Computed values

(10$\bar{1}$0) Y$_3$PdZn$_3$Si$_2$ surface (P$\bar{6}$2m, no. 189), 17.6 Å thick film; DFT-PBEsol; calculated band gap 0.0 eV
(100) AuAgIn surface (P4/nmm, no. 129), 8.9 Å thick film; DFT-HSE06 (remark: doubtful: it includes the strain energy of another functional's geometry); surface energy σ 0.7 J/m^2